Within rev-vdW-DF2 on r²SCAN+rVV10 geometries, single Ga atom on free-standing monolayer 1H-MoTe$_2$ with a single Mo vacancy (remark: not checked against measurements; the highest hop lies on one face, not in the crossing; assumes that the spin changes freely; leaving the opening costs more) is found to have a barrier to pass through the sheet from its deepest site of 1.67 eV.

Within PBEsol on r²SCAN+rVV10 geometries, a free-standing (010) film of 6 cation layers cut from polar orthorhombic (Pca21) ZrO2 (polar axis c, with 2 HF taken up on each face per 27 Å² cell) (remark: not checked against measurements; sensitive to the arrangement of H) is found to have a magnitude of the difference between its faces' vacuum levels of 0.00 eV.

Within ωB97M-V/SMD//B3LYP-D4, the splitting of Zn(OH)(H$_2$O)$_2$-OZn(OH)(H$_2$O)$_2$ at the Zn-O linkage by aqueous H$_3$PO$_4$ etchant (cluster model for IGZO, ITO and other In, Ga, Zn or Sn oxides) (3 additional explicit waters, etchant concentration 1 mol/L, via initial coordination of the entering group to the metal) (remark: this method missed its lab check; the metal has fewer neighbors than in many solids, so may react far more easily than its film; the metal may hold too few waters; ωB97M-V's barriers on metals are below measured ones; forms with a further bridge, which can be much lower, were left out) is found to have a gas-phase electronic part of the Gibbs energy barrier at 25 °C of 80.3 kJ/mol, a continuum solvation part of the Gibbs energy barrier at 25 °C of -43.5 kJ/mol, a zero-point part of the Gibbs energy barrier at 25 °C of -7.2 kJ/mol, a thermal enthalpy part of the Gibbs energy barrier at 25 °C of 0.7 kJ/mol and an entropic (-TΔS) part of the Gibbs energy barrier at 25 °C of -1.3 kJ/mol.

The (F$_{O}$ + Y$_{Ge}$) complex in hexagonal germanium dioxide (charge +1, spin 1/2, about C1 symmetry, nucleus: Ge with 4 O at 1.73 to 1.74 Å, 3.6 Å from the atom with the most spin) was studied in r²SCAN on HSE06 geometries, where its quadrupole coupling eQVzz/h of ⁷³Ge equals -10.2 MHz and its net spin on the atom (in its Voronoi cell) equals -0.001 electrons.

Within HSE06 ΔSCF on r²SCAN+rVV10 geometries, a Cl atom (in Cl3Si; bonded to Si, and to Hf of the surface; Cl-Si 2.15 Å, Cl-surface Hf 2.93 Å) of the adsorbed product of the step SiCl3* → SiCl2* + Cl* (earlier: Si2Cl6 dissociates at its bond to SiCl3; SiCl3 = trichlorosilyl) on bare monoclinic-phase HfO$_2$ ($\bar{1}$11) substrate (adsorbed at a surface density of 0.76 × 10¹⁴ per cm²) (remark: its lab check passed, but had no case like this; the product may have lower forms) is found to have a core-level Cl 2p3/2 binding energy (from the vacuum level of the adsorbate-free surface, calibrated to one measured line) of 204.22 eV.

Within r²SCAN+rVV10, the reaction Ge2H6(g) → Ge2H5* + H* (dissociative adsorption) at two top atoms that face each other across a trough (bare Si and bare Si) on hydrogen-passivated silicon (110) surface outside the reaction site (1.25 nm² surface cell) (remark: not checked against measurements) is found to have an adsorption energy before reaction (negative if bound) of -0.31 eV and a reaction energy (from the separated reactants to the product) of -2.64 eV.

The reaction SiH3CH3(g) → SiH2CH3* + H* (dissociative adsorption; SiH2CH3 goes to the Ge atom and H to the Si atom) at the two atoms of one dimer (bare Si and bare Ge) on clean, fully strained Si$_{0.5}$Ge$_{0.5}$(001)-2×1, lattice-matched in plane to Si (strain −2.0%) (2.36 nm² surface cell) was studied in transition-state theory on RPBE//r²SCAN+rVV10 (remark: r2SCAN+rVV10 missed its lab check on barriers; one random arrangement of the alloy), where its log10 of the rate of crossing the barrier in s⁻¹ (from the gas at 1 Torr, per free site, 400 °C) equals -1.5, its log10 of the rate of crossing the barrier in s⁻¹ (from the gas at 1 Torr, per free site, 600 °C) equals -0.6, its log10 of the rate of crossing the barrier in s⁻¹ (from the gas at 1 Torr, per free site, 800 °C) equals 0.0 and its log10 of the rate of crossing the barrier in s⁻¹ (from the gas at 1 Torr, per free site, 1000 °C) equals 0.5.

Within r²SCAN+rVV10, an As dangling bond (backed by two Ga) near the interface of Al2O3 on As-terminated GaAs(001) (0.7 Å into the GaAs from interface 1, the upper As-terminated (001) face of GaAs against Al2O3, total charge 0, reaction: among the atoms of As• + NH3, a step that breaks As-As, Al-N and N-H and forms As-N, As-H and Al-N) (remark: one path at one site in one model; not checked against measurements) is found to have an energy of the initial state relative to the neutral dangling bond alone and NH3 in the gas of -0.83 eV and an energy of the final state relative to the neutral dangling bond alone and NH3 in the gas of -0.07 eV.

Within HSE06-D3(BJ)//r²SCAN+rVV10, the reaction Sc* + 3 F* + 3 NH3(g) → Sc vacancy + Sc(NH2)3(g) + 3 HF(g) at a top Sc atom (originally bonded to 5 F) on 5-fold site on the ScF$_3$(100) surface (1.62 nm² surface cell) (remark: r2SCAN+rVV10 missed its lab check on which materials etch; includes a rearrangement of the surface; the vacancy's form may be peculiar to r2SCAN+rVV10) is found to have an overall reaction energy per atom removed of 9.80 eV.

Within ωB97M-V//r²SCAN+rVV10, the reaction Ga(C2H5)3* → Ga(C2H5)3(g) at the added Ga atom (originally bonded to 6 F) on GaF$_3$(01$\bar{1}$2) carrying one additional GaF$_3$ formula unit (2.01 nm² surface cell) (remark: not checked against measurements; a state may be metastable) is found to have a desorption energy of the etch product of 2.34 eV.

Within r²SCAN on HSE06 geometries, the (B$_{C}$ + Ge$_{Si}$) complex in 4H-silicon carbide (P6$_3$mc) (4H polytype, charge 0, spin 1/2, on the hexagonal site of Si and the quasi-cubic site of C, about C1 symmetry, nucleus: B with 3 Si at 1.91 to 1.98 Å and 1 Ge at 2.01 Å, part of the defect and with the most spin) is found to have a quadrupole coupling eQVzz/h of ¹¹B of 1.92 MHz and a net spin on the atom (in its Voronoi cell) of 0.281 electrons.

Within HSE06 on r²SCAN+rVV10 geometries, wurtzite AlN with Mg on 8.33% of the cation sites and Zr on 8.33% of the cation sites ((0001) film at -3% biaxial strain, one quasi-random Al40Mg4Zr4N48 cell, lowest unconstrained path found for polarization reversal in 48 formula units) is found to have a computed band gap (at the transition state) of 3.07 eV.